Computed values

DFT (LDA) gives tetragonal CaMgMo<sub>2</sub>O<sub>8</sub> (P422) (remark: doubtful: it includes the strain energy of another functional's geometry) an alloy formation enthalpy from the P4/nbm parent compounds CaMoO<sub>4</sub> and MgMoO<sub>4</sub> of 17.83 meV per atom.